Calculated properties

We ran r²SCAN on a Si vacancy with added 4 H near the interface of Si3N4 on Si(001) (3.8 Å into the Si from interface 1) (remark: one site in one model; the defect moves or rebonds away from this site; includes a wider rearrangement of the stack; not checked against measurements) and found that its binding energy (positive if bound) relative to 4 free H atoms (Fermi level at the CBM of Si) is 11.73 eV.